crystal; symmetry; case; theory; separation of the tungsten–carbon neighbours most extended by the load at 33% applied tensile strain [Å]; separation of the tungsten–carbon neighbours most extended by the load at 36% applied tensile strain [Å]
WC; P-6m2; WC-type structure, in uniaxial strain normal to (11-20), lateral lattice held; DFT-r2SCAN; 2.565; 2.605